Computed values

[r²SCAN+rVV10] amorphous LaAlO3, reaction La-O + CH3OH → La-OCH3 + H-O of one molecule with one La-O bond, at one 2.68 Å bond picked as typical, with the attacked La bonded to 6 O, and the leaving O to 1 Al and 3 La at angles of 92°, 100° and 141° to the bond, at the transition state (remark: a learned potential made the glass; other bonds change too; the attacked bond doesn't fully break): partial charge of the attacked lanthanum from Bader analysis = 2.15 e, net Bader charge on the departing O = -1.50 e, net atomic charge of the molecule's O from Bader analysis = -1.26 e, net Bader charge on the transferring H = 0.62 e
[HSE] luzonite Ga3AlAs4 (P-43m), Ge on As's site, an ordered alloy, with the pure elements as reservoirs (remark: not checked against measurements): defect formation energy at mid-gap = 1.26 eV, preferred defect charge q with the electron chemical potential at mid-gap = -1 e, defect formation energy at the valence band maximum (q = 0) = 1.81 eV, defect formation energy at the valence band maximum (q = -1) = 2.10 eV
[r²SCAN+rVV10] (101) surface of α-cristobalite SiO2 with 4.9 Q³ silanols/nm², band of the bend of OH bonded to Hf (mixed with the motion of the slab's own bonds; torsion of OH bonded to Si; one mode per cell) at the reacting site before the step Hf-O-H* + ZnEt2 → Hf-O-ZnEt* + C2H6 (earlier: HfCl4 binds at O-H and loses Cl as HCl, then H2O replaces the grafted group's Cl with OH, releasing HCl (three times)), supercell cross-section 1.6 nm² (remark: such values missed their lab check in r2SCAN+rVV10; less sure, as it couples to atoms that were held): ν̃_harm = 652 1/cm
[r²SCAN] W2C (P-31m), V_W–N complex (remark: not checked against measurements; the lowest interstitial has a host atom off its site, which may take a high barrier to reach; in the undisturbed crystal it would dissolve less, bind to vacancies more strongly and perhaps move faster): log10 of the vacancy-to-host-atom ratio at which half of the nitrogen is trapped at 100 °C = -13.3, log10 of the vacancy-to-host-atom ratio at which half of the nitrogen is trapped at 400 °C = -7.4, log10 of the vacancy-to-host-atom ratio at which half of the nitrogen is trapped at 800 °C = -4.7
[r²SCAN molecular dynamics] silicon (100) (clean p(2×2) buckled-dimer starting surface, added chlorine coverage 10.2 nm⁻²), one impact of a neutral 35 eV Ar atom, normal incidence, aimed 0.1 Å from the highest Si atom, on a line passing 1.85 Å from an Cl 1.0 Å above the top and 0.10 Å from an Si at the top, slab at 0 K, depths below the host's highest atom, negative above it (remark: one trajectory, not a mean): kinetic energy of the impinging particle at a simulation time of 43.4 fs = 0.57 eV, kinetic energy of the impinging particle at a simulation time of 75.1 fs = 1.07 eV, kinetic energy of the impinging particle at a simulation time of 102.1 fs = 1.16 eV, kinetic energy of the impinging particle at a simulation time of 129.1 fs = 1.16 eV
[r²SCAN] Ti atom adsorbed on Si-terminated C54-TiSi2(011), top atoms shifted to the lowest form found in the cut's own cell, with a the shortest axis and c the longest (remark: not checked against measurements; its lowest form is Si vacancy plus Si adatom plus Ti adatom; a lower path may exist; a lower form of the defect may exist; uses lower magnetic states in which it wasn't relaxed; this form of the face wouldn't be stable in equilibrium): Vineyard attempt frequency along [-100] = 90 THz, TS imaginary frequency, magnitude, [-100] direction = 2.0 THz
[B2GP-PLYP-D3(BJ)//ωB97X-D3(BJ)] acac⁻ loss channel PdF(acac) + e⁻ → PdF + acac⁻ for the isolated molecule, acac: acetylacetonato (remark: not checked against measurements): thermochemical threshold E_th(0 K) = 0.05 eV
[harmonic transition-state theory on optB88-vdW//rev-vdW-DF2] AlH(CH3)Cl(ads) → AlHCl(ads) + CH3(ads) on Ni2Al3(10-11) with Al termination (remark: the same calculation in rev-vdW-DF2 missed its lab check on barriers): log10(k_f/s⁻¹) at 200 °C = 3.7, log10(k_f/s⁻¹) at 300 °C = 5.2, log10(k_f/s⁻¹) at 400 °C = 6.3, base-10 logarithm of the per-site reverse rate constant in s⁻¹ at 300 °C and unit coverages = 5.7, log10 of the reactive sticking coefficient at 300 °C = 0.0
[r²SCAN] OsSi (Pm-3m), free-standing (111) nanofilm (thickness 1.78 nm), thickness 21 atomic layers, two Si-terminated surfaces, T = 300 K, I ∥ [1-21] (remark: not checked against measurements): ballistic electrical conductance per unit width with a rigid -0.2 eV shift of the Fermi level = 12.1 G₀/nm, ballistic electrical conductance per unit width with a rigid -0.1 eV shift of the Fermi level = 11.9 G₀/nm, ballistic electrical conductance per unit width with a rigid +0.1 eV shift of the Fermi level = 9.51 G₀/nm, ballistic electrical conductance per unit width with a rigid +0.2 eV shift of the Fermi level = 8.32 G₀/nm
[r²SCAN] GaP (F-43m) with Zn on 6.25% of the Ga sites (1.5×10²¹ cm⁻³), periodic array of neutral dopants, at the undoped r2SCAN lattice, no spin-orbit coupling (remark: not checked against measurements): number of free holes per dopant atom = 1
[HSE06-D3(BJ)//r²SCAN+rVV10 with a ωB97M-V cluster correction] β-phase Si3N4(0001) at coverages of 6.0 NH2 nm⁻² and 6.0 NH nm⁻², reaction N-H* + N-Zr(NMe2)3* → (N)2Zr(NMe2)2* + HNMe2 (later ligand exchange; following N-H* + Zr(NMe2)4 → N-Zr(NMe2)3* + HNMe2; the grafted Zr is bonded to one NH and one NH2 of the surface), slab area 1.50 nm² per cell (remark: r2SCAN+rVV10 missed its lab check on barriers; may be largely strain): E_a = 0.78 eV, transition-state energy relative to the adsorbed products = 0.87 eV, overall barrier height including desorption, max(E_j − E_i) over all states i and later states j = 0.78 eV
[PBEsol on r²SCAN geometries] RuSi (Pm-3m), Ir_i defect (remark: not checked against measurements; it pushes an atom of Ru off its site): E_sol(Ir) vs. bulk Ir = 7.59 eV